Relaxed structures from a DFT study of the reaction In-O + NH3 → In-NH2 + H-O of one molecule with one In-O bond in amorphous InGaZnO4

They can include metastable forms, forms that only their symmetry keeps from distorting, and reference structures, such as a clean host or a free molecule. Many lattices were held, and may come from another functional. Learned potentials proposed many of the starting structures, and made any amorphous part.

A cell of the film with the gas or its products, at a minimum along the reaction's path (15 Ga, 3 H, 15 In, 1 N, 60 O and 15 Zn atoms), relaxed in r2SCAN+rVV10:
109
Lattice="11.1948 -0.2622 -0.1347 -0.2633 10.8024 -0.077 -0.1299 -0.0784 10.6733" pbc="T T T"
O 1.133 3.913 -0.022
O -0.121 10.067 -0.005
O 10.215 1.849 0.185
O 3.951 3.065 0.34
O 3.726 6.359 0.298
O 9.48 7.669 0.302
O 7.822 10.274 0.256
O 7.119 2.791 0.385
Ga 0.092 7.436 0.612
Ga 3.142 8.111 0.607
Ga 5.493 6.132 0.744
Zn 6.285 9.045 0.72
Ga 9.464 9.474 0.676
Zn 8.43 1.362 0.778
Zn 2.722 4.723 0.79
Zn 8.253 6.317 0.794
Zn 0.532 1.041 0.927
In 10.518 3.923 1.031
In 3.665 0.995 1.397
O 1.593 8.038 1.547
O 4.521 8.89 1.514
H 6.316 0.611 1.684
O 6.709 7.331 1.651
O 5.579 4.749 1.882
O 8.604 4.798 1.905
O -0.15 6.144 1.951
Ga 7.173 3.646 2.081
O 9.647 9.999 2.449
N 5.78 0.643 2.55
O 8.441 1.992 2.63
O 2.467 4.774 2.75
O 0.865 1.271 2.819
O 2.871 10.453 2.838
H 5.993 1.562 2.997
O 10.945 3.36 2.995
H 6.191 -0.088 3.146
Zn 10.195 1.329 3.231
O 3.346 2.352 3.176
In 1.529 6.702 3.276
Ga 1.531 3.103 3.4
Ga 4.179 9.124 3.385
Zn 9.797 5.47 3.522
Ga 6.876 7.332 3.517
Zn 1.042 10.286 3.502
O 6.219 3.06 3.585
In 4.48 4.26 3.589
O 8.716 7.237 3.754
Ga 9.725 8.78 3.826
O 6.056 8.922 3.928
O 3.309 7.623 4.097
O 0.342 8.572 4.075
Ga 3.598 1.009 4.479
O 5.997 6.063 4.531
In 7.86 2.382 4.674
O 8.824 4.384 4.887
O 0.427 5.91 4.9
O 4.231 10.284 4.994
O 9.868 1.632 5.194
O 2.024 0.207 5.335
O 1.268 3.098 5.283
Zn 10.512 3.492 5.392
O 3.641 4.802 5.403
O 9.394 9.624 5.425
O 7.502 0.629 5.848
In 4.229 6.822 5.891
Zn 0.512 7.695 5.923
O 4.024 2.033 5.958
In 7.314 5.344 6.041
In 6.045 9.699 5.975
O 6.701 3.255 6.285
In 1.686 4.825 6.426
Ga 2.761 9.811 6.399
Ga 9.469 0.45 6.629
O 7.13 7.986 6.7
In 2.014 1.775 6.799
O 10.083 7.062 6.783
Ga 8.923 8.43 6.786
O 2.297 6.687 6.911
In 4.674 3.722 7.016
O 4.239 8.714 6.975
O 1.188 9.064 7.231
O 5.392 5.732 7.291
Ga 6.951 1.74 7.421
O -0.178 4.281 7.459
O 0.277 1.235 7.949
O 8.754 1.786 7.904
O 6.275 0.074 8.005
O 3.076 0.23 7.966
O 2.702 3.491 7.951
O 8.032 5.56 7.953
O 9.031 9.869 7.96
In 10.093 5.667 8.314
Zn 6.449 6.908 8.472
Zn 1.844 7.553 8.501
O 5.932 2.912 8.643
In 10.461 2.554 8.869
In 4.372 9.928 8.897
Zn 7.408 9.907 8.951
In 0.945 10.372 8.96
Zn 7.474 4.162 9.331
O 5.974 8.558 9.476
O 0.412 6.845 9.586
Zn 2.329 2.728 9.692
O 2.673 8.875 9.686
O 9.437 4.25 9.81
O 6.645 5.752 10.153
Ga 5.36 2.3 10.27
O 2.026 0.97 10.532
O 4.995 0.506 10.554

A cell of the film with the gas or its products, at a minimum along the reaction's path (15 Ga, 3 H, 15 In, 1 N, 60 O and 15 Zn atoms), relaxed in r2SCAN+rVV10:
109
Lattice="11.1948 -0.2622 -0.1347 -0.2633 10.8024 -0.077 -0.1299 -0.0784 10.6733" pbc="T T T"
O -0.049 10.021 0.109
O 10.26 1.808 0.246
O 1.151 4.018 0.156
O 7.877 10.2 0.214
O 7.343 2.786 0.306
O 4.152 2.999 0.285
O 3.761 6.447 0.292
O 9.478 7.598 0.307
Ga 0.052 7.29 0.649
Ga 5.496 6.092 0.743
Ga 3.185 8.254 0.689
Zn 6.392 8.951 0.656
Ga 9.501 9.402 0.692
Zn 8.272 6.194 0.772
Zn 8.47 1.244 0.867
H 4.559 3.693 0.908
Zn 2.395 5.222 0.888
Zn 0.562 1.018 1.039
In 10.464 3.845 1.127
In 3.653 0.856 1.368
O 1.657 7.68 1.482
O 4.707 8.828 1.502
O 5.457 4.563 1.749
O 6.76 7.2 1.659
N 5.68 1.216 1.901
O 10.993 5.82 1.924
H 6.167 0.322 1.96
O 8.56 4.721 1.967
Ga 7.177 3.486 2.079
O 2.748 10.051 2.442
O 9.648 9.954 2.459
O 8.466 1.926 2.69
H 5.806 1.663 2.809
O 2.499 4.807 2.83
O 0.904 1.236 2.92
O 10.978 3.316 3.09
Zn 10.231 1.277 3.32
O 3.362 2.35 3.299
Ga 4.281 9.162 3.317
In 1.543 6.723 3.397
Ga 1.574 3.088 3.486
Ga 6.941 7.214 3.516
Zn 1.174 10.253 3.517
In 4.523 4.306 3.65
Zn 9.787 5.406 3.569
O 6.283 3.161 3.682
O 8.773 7.185 3.788
Ga 9.757 8.749 3.842
O 6.087 8.732 3.963
O 3.345 7.692 4.118
O 0.385 8.56 4.132
O 4.69 10.638 4.418
O 6.004 5.947 4.5
Ga 3.814 1.193 4.672
In 7.883 2.365 4.724
O 8.869 4.34 4.96
O 0.471 5.865 4.997
O 2.264 0.164 5.291
O 9.926 1.608 5.26
O 1.341 3.061 5.384
O 9.416 9.594 5.435
Zn 10.567 3.454 5.463
O 3.674 4.762 5.494
In 6.087 9.747 5.817
O 7.591 0.633 5.878
In 4.258 6.827 5.862
Zn 0.423 7.613 5.986
In 7.317 5.288 6.054
O 4.109 1.979 6.268
O 6.697 3.231 6.365
In 1.738 4.824 6.519
Ga 2.497 9.703 6.475
Ga 9.49 0.42 6.674
O 7.095 7.978 6.675
O 4.166 8.874 6.689
O 9.969 6.963 6.766
Ga 8.888 8.399 6.774
In 2.047 1.77 6.924
O 2.355 6.717 6.974
In 4.714 3.746 7.212
O 5.393 5.766 7.302
O 0.998 8.991 7.315
Ga 6.931 1.693 7.465
O -0.148 4.239 7.524
O 6.288 -0.031 7.906
O 2.943 0.128 7.995
O 0.264 1.21 7.987
O 8.738 1.714 7.982
O 8.003 5.45 7.986
O 9.071 9.808 7.979
O 2.702 3.529 8.067
In 10.053 5.606 8.329
Zn 6.516 6.843 8.488
Zn 1.806 7.49 8.59
In 4.371 9.784 8.729
O 5.93 2.744 8.758
In 10.422 2.509 8.915
Zn 7.403 9.851 8.897
In 0.921 10.383 9.063
Zn 7.463 4.045 9.385
O 5.994 8.481 9.418
O 0.374 6.748 9.61
O 2.647 8.856 9.702
Zn 2.354 2.909 9.87
O 9.468 4.227 9.873
O 6.642 5.676 10.158
O 4.853 0.272 10.348
Ga 5.588 1.933 10.456
O 2 1.094 10.577

A cell of the film after the reaction (15 Ga, 3 H, 15 In, 1 N, 60 O and 15 Zn atoms), relaxed in r2SCAN+rVV10:
109
Lattice="11.1948 -0.2622 -0.1347 -0.2633 10.8024 -0.077 -0.1299 -0.0784 10.6733" pbc="T T T"
O 2.312 1.176 -0.002
O 0.054 10.034 0.122
O 8 10.294 0.065
O 10.294 1.828 0.155
O 1.158 4.03 0.172
O 9.523 7.637 0.165
O 7.158 2.798 0.273
O 4.227 3.102 0.335
Ga 5.303 6.572 0.645
Ga 0.023 7.202 0.584
Ga 9.548 9.442 0.613
Zn 8.478 1.338 0.713
Zn 8.19 6.397 0.72
H 4.599 3.931 0.8
Zn 2.427 5.287 0.842
Ga 2.869 8.689 0.876
Zn 6.276 9.371 0.884
Zn 0.646 1.083 0.951
In 10.448 3.823 1.091
In 3.901 1.005 1.442
O 1.67 7.445 1.42
O 6.864 7.523 1.642
O 4.477 8.135 1.607
O 5.355 4.957 1.67
Ga 6.934 3.819 1.846
O 8.467 4.807 1.825
H 6.561 0.899 1.856
O 10.883 5.822 1.93
N 5.907 0.137 2.05
O 2.798 9.981 2.276
O 9.645 9.896 2.411
O 8.562 1.85 2.555
O 2.494 4.765 2.791
O 0.933 1.204 2.875
H 5.987 0.059 3.068
O 10.994 3.31 3.053
Zn 10.23 1.136 3.23
O 3.409 2.26 3.225
O 6.113 2.948 3.239
Ga 1.577 3.042 3.431
In 1.432 6.638 3.399
Ga 4.202 8.931 3.373
Zn 9.637 5.414 3.465
Ga 6.907 7.146 3.451
Zn 1.186 10.239 3.493
In 4.527 4.333 3.573
O 8.719 7.164 3.841
Ga 9.74 8.704 3.803
O 0.362 8.562 4.075
O 6.199 5.674 4.31
O 3.079 7.731 4.275
O 5.786 8.322 4.31
In 7.802 2.398 4.42
O 4.615 10.486 4.409
Ga 3.858 1.158 4.657
O 8.877 4.281 4.842
O 9.909 1.574 5.137
O 0.492 5.888 5.086
O 2.305 0.171 5.24
O 1.399 3.062 5.343
Zn 10.588 3.41 5.335
O 9.207 9.576 5.331
O 3.655 4.851 5.411
O 7.462 0.679 5.69
In 4.191 6.906 5.891
In 6.032 9.744 5.893
In 7.396 5.261 6.009
O 6.624 3.254 6.072
Zn 0.502 7.617 6.086
O 4.159 2.008 6.211
Ga 9.311 0.438 6.476
In 1.72 4.842 6.539
Ga 2.501 9.71 6.466
O 9.948 7 6.729
Ga 8.948 8.477 6.818
O 4.164 8.897 6.776
In 2.101 1.791 6.915
In 4.696 3.87 7.049
O 7.116 8.226 7.002
O 5.475 5.867 7.177
O 2.378 6.705 7.158
O 0.918 9.148 7.177
Ga 6.914 1.79 7.257
O -0.177 4.244 7.445
O 8.715 1.826 7.758
O 6.28 0.11 7.905
O 8.027 5.518 7.943
O 9.117 9.985 7.898
O 3.005 0.149 7.975
O 2.771 3.553 8.057
O 0.484 1.338 8.172
In 10.104 5.638 8.289
O 6.014 3.001 8.525
Zn 6.476 6.973 8.498
In 10.379 2.516 8.816
In 4.363 9.873 8.801
Zn 7.389 9.867 8.847
Zn 2.368 6.981 9.048
In 0.958 10.327 9.017
Zn 7.471 4.25 9.385
O 0.453 6.718 9.567
O 5.868 8.611 9.63
O 9.448 4.231 9.825
O 2.623 8.924 9.758
Zn 2.315 2.891 9.869
Ga 5.487 2.182 10.051
O 6.556 5.863 10.16
O 4.93 0.517 10.328
O 3.537 6.177 10.421

A cell of the film after the reaction (15 Ga, 3 H, 15 In, 1 N, 60 O and 15 Zn atoms), relaxed in r2SCAN+rVV10:
109
Lattice="10.9419 -0.1545 -0.3054 -0.1543 10.8275 0.1585 -0.3011 0.157 10.7519" pbc="T T T"
Zn 6.953 0.705 -0.083
O 7.414 9.668 -0.019
In 5.216 5.376 0.094
O 1.687 9.249 0.469
O 0.34 3.507 0.59
Zn 5.539 8.523 0.63
O 1.558 6.029 0.926
In 10.207 1.244 0.966
O 8.668 7.224 0.993
Ga 2.923 10.68 0.993
O 4.201 7.011 1.142
O 2.959 1.788 1.204
O 4.639 10.175 1.252
O 6.274 1.784 1.356
Ga 4.669 2.701 1.445
O 9.931 9.996 1.367
Ga 8.339 9.02 1.535
O 9.112 3.045 1.598
O 4.805 4.479 2.118
In 0.553 8.873 2.386
In 0.122 4.119 2.541
O 6.712 8.903 2.468
In 3.005 5.992 2.562
Zn 7.707 2.472 2.689
Ga 8.86 6.538 2.738
In 5.81 -0.004 2.783
O 2.071 10.431 2.764
O 0.271 1.996 3.1
In 2.353 1.63 3.222
O 9.673 8.176 3.215
O 10.037 5.31 3.331
O 7.141 6.297 3.343
O 1.931 7.632 3.308
O 7.658 0.641 3.426
O 4.482 1.661 3.371
O 2.114 4.204 3.379
Ga 5.782 4.979 3.657
Ga 6.148 7.858 3.913
O 6.84 3.534 3.997
O 4.701 6.585 3.998
Zn 2.889 9.112 4.108
O 4.787 9.382 4.393
Zn 10.401 8.817 4.976
O 9.75 10.683 4.993
In 5.536 2.324 5.063
In -0.167 1.916 5.236
O 4.581 4.233 5.195
Ga 8.197 0.514 5.252
O 2.081 1.839 5.263
O 8.8 2.322 5.346
Zn 10.288 5.457 5.251
In 2.457 3.961 5.503
O 1.493 9.453 5.472
O 6.827 8.11 5.639
O 6.309 0.456 5.746
O 0.331 3.953 5.904
Zn 4.254 6.509 5.853
O 8.413 5.345 6.099
O -0.142 7.262 6.281
H 8.569 8.893 6.283
Ga 5.111 9.637 6.281
O 2.503 5.855 6.449
Ga 8.257 3.574 6.569
In 1.933 0.236 6.672
Ga 7.363 6.71 6.755
O 3.991 0.082 6.949
O 3.887 8.16 6.852
H 9.691 9.932 6.898
O 6.512 3.036 6.969
In 1.749 7.82 6.955
N 9.262 9.021 7.03
Zn 5.138 4.33 7.273
O 5.668 6.163 7.332
O 8.285 0.484 7.438
O 0.332 1.443 7.401
O 3.476 3.38 7.533
Zn 6.564 1.208 7.678
Zn 0.219 3.402 7.774
Zn 10.118 7.487 7.945
O 5.867 9.302 8.016
O 9.278 3.305 8.114
O 1.315 9.541 8.222
Zn 2.641 5.063 8.275
O 8.127 7.193 8.41
Zn 9.675 1.304 8.491
Ga 4.913 7.64 8.544
In 7.872 9.442 8.705
Ga 4.059 10.49 8.917
O 0.813 6.893 9.014
Zn 3.868 2.346 9.11
O 5.4 1.074 9.156
O 1.25 4.137 9.183
O 3.668 6.306 9.232
O 2.768 0.612 9.644
O 9.877 9.389 9.608
O 3.872 8.866 9.674
Ga 0.683 10.377 9.716
O 8.427 1.572 10.149
O 9.443 5.523 10.052
O 6.029 7.32 10.119
O 0.209 1.183 10.238
In 8.535 3.653 10.229
Ga 7.782 6.501 10.152
O 6.852 4.853 10.326
Ga 0.307 5.398 10.286
In 2.324 7.609 10.44
Zn 1.535 2.688 10.511
O 4.023 3.633 10.496
H 9.738 9.63 10.564

A cell of the film with the gas or its products, at a minimum along the reaction's path (15 Ga, 3 H, 15 In, 1 N, 60 O and 15 Zn atoms), relaxed in r2SCAN+rVV10:
109
Lattice="11.1948 -0.2622 -0.1347 -0.2633 10.8024 -0.077 -0.1299 -0.0784 10.6733" pbc="T T T"
O 5.005 0.558 0.11
O -0.181 9.891 0.072
O 10.134 1.762 0.219
O 7.101 2.7 0.35
O 3.835 3.039 0.256
O 3.696 6.299 0.345
O 9.328 7.597 0.274
O 7.718 10.155 0.264
Ga -0.022 7.498 0.624
Zn 2.579 4.657 0.686
Ga 3.133 8.08 0.712
Ga 9.34 9.386 0.707
Zn 8.333 1.215 0.768
Ga 5.454 5.94 0.821
Zn 6.194 8.961 0.82
Zn 8.208 6.212 0.901
Zn 0.384 0.906 0.965
In 10.487 3.861 1.081
In 3.403 1.131 1.389
O 1.518 8.008 1.562
O 10.839 5.901 1.822
O 6.612 7.191 1.782
O 4.501 8.76 1.759
O 5.498 4.5 1.919
O 8.486 4.65 1.967
Ga 7.123 3.395 2.115
H 3.605 5.779 2.397
O 2.053 4.6 2.544
O 9.509 9.931 2.475
O 8.403 1.821 2.619
O 0.851 1.196 2.83
O 2.929 10.521 2.823
O 10.799 3.268 3.049
H 4.366 7.112 3.012
N 3.577 6.484 3.124
Zn 10.155 1.227 3.239
O 3.308 2.364 3.214
In 1.331 6.655 3.219
Ga 1.429 3.054 3.419
O 6.129 2.54 3.469
Zn 9.659 5.265 3.549
Ga 6.842 7.007 3.63
Ga 4.16 9.215 3.579
Zn 1.125 10.227 3.555
In 4.7 3.958 3.825
O 8.676 7.144 3.833
Ga 9.63 8.733 3.866
H 3.615 5.987 4.026
O 0.252 8.575 4.052
O 6.283 5.466 4.433
Ga 3.805 1.029 4.477
O 5.629 8.14 4.49
O 5.211 -0.152 4.567
In 7.777 2.117 4.669
O 2.957 8.367 4.847
O 8.852 4.15 4.948
O 0.51 5.955 4.99
O 9.86 1.472 5.203
O 2.252 0.157 5.32
O 1.248 3.084 5.314
O 3.651 4.925 5.358
Zn 10.482 3.289 5.539
O 9.376 9.531 5.507
O 4.03 2.129 5.938
Zn 0.334 7.702 5.897
O 7.591 0.526 6.057
In 7.412 5.108 6.139
In 4.256 6.981 6.07
In 6.023 9.719 6.073
O 6.631 3.11 6.276
In 1.682 4.848 6.448
Ga 2.586 9.566 6.386
Ga 9.528 0.419 6.756
In 2.038 1.71 6.766
O 9.955 6.95 6.791
Ga 8.92 8.412 6.919
In 4.648 3.773 7.097
O 7.103 8.151 7.064
O 4.265 8.935 7.057
O 5.47 5.74 7.25
O 2.55 6.503 7.253
O 1.066 8.898 7.294
Ga 6.967 1.728 7.539
O -0.175 4.26 7.498
O 0.21 1.183 7.881
O 2.676 3.443 7.92
O 2.912 0.138 7.99
O 8.779 1.843 7.955
O 8.003 5.467 8.046
O 9.096 9.85 8.105
O 6.237 0.134 8.205
In 10.064 5.608 8.382
Zn 6.426 6.862 8.581
Zn 1.84 7.475 8.645
O 5.859 2.914 8.696
In 10.488 2.542 8.945
Zn 7.323 9.731 8.941
In 4.276 9.978 8.995
In 0.794 10.305 8.96
Zn 7.467 4.08 9.459
Zn 2.25 2.652 9.607
O 0.341 6.825 9.644
O 5.798 8.499 9.597
O 2.625 8.862 9.802
O 9.404 4.223 9.9
O 6.597 5.682 10.217
Ga 5.305 2.232 10.321
O 1.837 0.952 10.502
O 0.865 3.768 10.49

A cell of the film with the gas or its products, at a minimum along the reaction's path (15 Ga, 3 H, 15 In, 1 N, 60 O and 15 Zn atoms), relaxed in r2SCAN+rVV10:
109
Lattice="11.1948 -0.2622 -0.1347 -0.2633 10.8024 -0.077 -0.1299 -0.0784 10.6733" pbc="T T T"
O 5.013 0.518 0.08
O -0.139 9.836 0.068
O 10.159 1.721 0.216
O 9.361 7.559 0.162
O 7.76 10.134 0.229
O 3.878 3.028 0.281
O 7.116 2.682 0.392
O 3.718 6.279 0.408
Ga 0.033 7.49 0.503
Ga 3.133 8.05 0.662
Ga 9.365 9.329 0.679
Zn 8.353 1.188 0.782
Zn 2.634 4.663 0.752
Zn 6.255 8.926 0.751
Ga 5.481 5.982 0.857
Zn 8.267 6.185 0.881
Zn 0.405 0.861 0.987
In 10.48 3.817 1.072
In 3.417 1.166 1.368
O 1.536 7.965 1.529
O 10.845 5.871 1.666
O 4.547 8.707 1.664
O 6.699 7.21 1.764
O 5.555 4.562 1.963
O 8.524 4.643 1.996
Ga 7.156 3.397 2.142
O 9.54 9.864 2.445
O 8.408 1.778 2.636
O 2.155 4.564 2.616
O 2.995 10.55 2.727
O 0.876 1.137 2.848
H 3.956 7.082 2.95
O 10.842 3.223 3.025
In 1.223 6.537 3.139
Zn 10.178 1.189 3.25
O 3.338 2.36 3.285
H 3.266 5.658 3.341
Ga 1.453 2.988 3.442
Ga 4.366 9.394 3.4
O 6.147 2.634 3.515
Zn 9.662 5.252 3.613
Ga 6.865 7.072 3.615
Zn 1.252 10.158 3.574
N 3.425 6.613 3.688
In 4.669 4.04 3.778
O 8.702 7.122 3.831
Ga 9.699 8.694 3.853
O 0.314 8.496 4.054
H 2.783 7.892 4.428
O 5.684 8.29 4.371
O 5.32 -0.015 4.494
Ga 3.849 1.081 4.568
O 6.163 5.652 4.566
O 2.945 8.834 4.644
In 7.759 2.055 4.677
O 8.789 4.102 4.938
O 0.321 5.818 4.895
O 9.859 1.456 5.202
O 2.25 0.231 5.327
O 1.233 3.028 5.328
Zn 10.46 3.284 5.521
O 3.673 4.639 5.48
O 9.423 9.509 5.478
In 4.375 6.76 5.789
Zn 0.38 7.587 5.9
In 6 9.695 6.048
O 7.615 0.472 6.065
O 4.099 1.914 6.184
In 7.391 5.071 6.155
O 6.642 3.07 6.296
In 1.678 4.801 6.392
Ga 2.58 9.637 6.422
Ga 9.545 0.379 6.74
In 2.035 1.713 6.827
O 2.365 6.694 6.783
O 9.967 6.907 6.765
Ga 8.926 8.37 6.861
O 4.233 8.837 6.938
O 7.109 8.09 6.971
In 4.662 3.684 7.148
O 1.026 8.949 7.246
O 5.401 5.705 7.299
Ga 6.98 1.679 7.539
O -0.173 4.233 7.489
O 0.213 1.163 7.896
O 2.917 0.099 8.032
O 8.787 1.776 7.972
O 2.648 3.483 7.961
O 7.995 5.453 8.05
O 9.119 9.79 8.073
O 6.24 0.076 8.175
In 10.064 5.584 8.369
Zn 1.884 7.461 8.449
Zn 6.416 6.832 8.549
O 5.908 2.87 8.725
In 10.489 2.511 8.941
Zn 7.361 9.709 8.905
In 4.298 9.916 8.955
In 0.786 10.279 8.958
Zn 7.461 4.07 9.469
O 0.419 6.81 9.525
O 5.84 8.475 9.539
Zn 2.239 2.681 9.645
O 2.659 8.758 9.713
O 9.408 4.185 9.881
O 6.605 5.673 10.233
Ga 5.339 2.184 10.334
O 1.833 0.954 10.493
O 0.896 3.786 10.555

A cell of the film after the reaction (15 Ga, 3 H, 15 In, 1 N, 60 O and 15 Zn atoms), relaxed in r2SCAN+rVV10:
109
Lattice="11.1948 -0.2622 -0.1347 -0.2633 10.8024 -0.077 -0.1299 -0.0784 10.6733" pbc="T T T"
O 1.047 3.853 -0.04
O 5.057 0.554 0.101
O -0.183 9.938 0.109
O 10.126 1.75 0.246
O 3.846 2.994 0.339
O 7.773 10.178 0.284
O 7.085 2.73 0.403
O 3.684 6.331 0.384
O 9.354 7.594 0.387
Ga -0.028 7.402 0.657
Ga 3.098 8.128 0.705
Zn 8.305 1.242 0.815
Zn 2.69 4.622 0.797
Ga 5.454 6.035 0.823
Zn 6.264 9.004 0.798
Ga 9.378 9.394 0.764
Zn 0.408 0.938 0.995
Zn 8.182 6.24 0.97
In 10.441 3.803 1.099
In 3.462 0.94 1.427
O 1.49 7.929 1.542
O 4.521 8.961 1.536
O 6.595 7.254 1.832
O 5.471 4.587 1.906
O 10.879 5.806 1.862
O 8.481 4.652 1.99
Ga 7.059 3.462 2.157
H 3.774 6.56 2.326
O 9.55 9.913 2.537
O 8.398 1.856 2.66
O 2.376 4.512 2.736
O 2.824 10.305 2.83
O 0.807 1.185 2.875
O 10.892 3.285 3.062
O 3.316 2.177 3.239
In 1.397 6.429 3.196
N 3.485 7.033 3.181
Zn 10.127 1.222 3.284
Ga 4.145 8.956 3.437
O 6.063 2.638 3.504
Ga 1.478 2.962 3.459
Zn 9.635 5.274 3.569
Zn 1.048 10.271 3.598
In 4.494 4.021 3.69
Ga 6.798 6.989 3.677
O 8.659 7.138 3.84
H 3.905 6.463 3.912
Ga 9.668 8.689 3.901
O 0.315 8.537 4.125
O 6.285 5.415 4.421
O 4.907 10.471 4.377
Ga 3.83 0.903 4.531
O 5.569 8.046 4.615
H 1.981 8.366 4.616
In 7.73 2.139 4.678
O 8.869 4.15 4.967
O 0.537 5.928 5.03
O 2.841 8.435 5.081
O 9.845 1.48 5.231
O 1.278 3.055 5.346
O 2.226 0.136 5.38
O 3.678 4.907 5.412
Zn 10.505 3.288 5.539
O 9.411 9.513 5.525
O 7.564 0.505 6.032
O 4.074 1.988 6.01
Zn 0.301 7.639 5.98
In 7.401 5.103 6.142
In 5.992 9.696 6.05
In 4.289 6.92 6.184
O 6.663 3.09 6.312
In 1.718 4.82 6.484
Ga 2.55 9.632 6.57
Ga 9.513 0.394 6.75
In 2.049 1.705 6.815
O 9.9 6.9 6.787
Ga 8.902 8.391 6.918
O 7.095 8.104 7.019
In 4.672 3.705 7.067
O 4.255 8.919 7.091
O 5.491 5.674 7.324
O 2.544 6.49 7.304
O 1.008 8.891 7.369
O -0.15 4.221 7.525
Ga 6.97 1.697 7.559
O 0.225 1.173 7.925
O 8.779 1.779 7.976
O 2.703 3.415 7.964
O 2.919 0.145 8.074
O 7.999 5.427 8.062
O 9.103 9.821 8.102
O 6.248 0.098 8.196
In 10.05 5.557 8.377
Zn 6.484 6.848 8.588
O 5.872 2.89 8.72
Zn 1.8 7.452 8.684
In 10.482 2.503 8.96
Zn 7.361 9.751 8.956
In 4.32 9.942 9.035
In 0.779 10.302 9.024
Zn 7.448 4.077 9.489
O 0.287 6.798 9.643
O 5.879 8.487 9.577
Zn 2.26 2.663 9.684
O 2.603 8.868 9.778
O 9.407 4.172 9.901
O 6.63 5.711 10.26
Ga 5.299 2.244 10.35
O 1.87 0.935 10.558

A cell of the film with the gas or its products, at a minimum along the reaction's path (15 Ga, 3 H, 15 In, 1 N, 60 O and 15 Zn atoms), relaxed in r2SCAN+rVV10:
109
Lattice="10.9419 -0.1545 -0.3054 -0.1543 10.8275 0.1585 -0.3011 0.157 10.7519" pbc="T T T"
Zn 6.922 1.105 -0.082
H 9.145 8.62 -0.11
H 7.97 9.769 -0.051
In 5.417 5.528 0.166
O 1.572 9.288 0.392
O 0.332 3.519 0.57
Zn 5.703 8.728 0.788
In 10.203 1.418 0.939
O 1.728 6.064 0.92
O 9.061 7.122 0.907
O 7.084 10.288 0.965
Ga 2.785 10.798 1.041
O 4.36 7.1 1.223
O 2.904 1.993 1.262
O 6.186 1.928 1.509
Ga 4.606 2.859 1.464
O 4.329 10.034 1.537
O 9.074 3.199 1.56
O 9.933 10.297 1.675
O 4.795 4.584 2.192
In 0.421 8.96 2.338
Ga 8.3 9.794 2.441
In 0.101 4.257 2.575
In 3.07 6.11 2.616
Zn 7.71 2.561 2.703
Ga 8.799 6.698 2.671
O 6.687 8.831 2.727
In 5.76 0.025 2.754
O 1.879 10.573 2.764
In 2.309 1.763 3.238
O 0.222 2.174 3.155
O 1.885 7.769 3.22
O 7.821 0.488 3.319
O 10.111 5.571 3.309
O 9.515 8.369 3.3
O 2.1 4.354 3.419
O 7.144 6.246 3.365
O 4.415 1.594 3.483
Ga 5.787 4.959 3.743
Zn 2.853 9.241 4.022
O 6.777 3.448 4.079
O 4.717 6.601 4.136
Ga 6.17 7.82 4.097
O 4.731 9.397 4.508
Zn 10.382 8.855 5.085
O 9.791 10.652 5.141
Ga 8.231 0.505 5.221
In 5.39 2.299 5.169
O 8.807 2.315 5.197
O 4.58 4.256 5.237
Zn 10.302 5.602 5.229
In -0.143 1.978 5.264
O 2.097 1.978 5.277
In 2.455 4.115 5.543
O 6.365 0.474 5.643
O 7.203 8.142 5.622
O 1.509 9.495 5.552
O 0.325 4.08 5.893
O 8.456 5.268 6.003
Zn 4.241 6.652 5.98
Ga 5.03 9.779 6.324
Ga 8.232 3.515 6.456
O 2.483 6 6.503
O -0.256 7.403 6.464
In 1.981 0.358 6.621
Ga 7.454 6.642 6.64
O 4.075 0.329 6.952
O 6.529 2.977 7.008
O 3.931 8.284 7.004
In 1.765 7.972 7.09
O 8.38 0.469 7.249
Zn 5.235 4.396 7.268
O 5.759 6.232 7.284
O 0.409 1.57 7.38
O 3.529 3.542 7.579
Zn 6.591 1.067 7.678
Zn 0.268 3.556 7.752
O 6.073 9.357 7.868
O 9.311 3.304 7.987
In 8.175 9.324 8.031
Zn 10.257 7.118 8.159
O 8.251 7.218 8.234
O 10.31 9.143 8.175
Zn 9.701 1.348 8.37
Zn 2.759 5.247 8.372
O 1.962 9.803 8.389
Ga 5.098 7.832 8.619
O 1.208 6.933 9.002
Ga 3.797 10.634 8.962
O 5.412 1.092 9.15
Zn 4.068 2.534 9.124
O 1.373 4.129 9.189
O 3.915 6.439 9.289
Ga 0.55 10.214 9.546
O 9.723 5.645 9.631
O 2.82 0.94 9.829
O 4.127 9.059 9.802
O 0.09 1.017 10.137
O 8.435 1.735 10.063
In 8.695 3.806 10.09
Ga 7.946 6.658 10.11
N 8.493 9.589 10.112
O 7.037 5.019 10.233
O 6.255 7.541 10.184
Zn 1.507 2.522 10.349
Ga 0.537 5.374 10.337
H 9.192 10.313 10.258
O 4.246 3.795 10.513
In 2.55 7.746 10.527
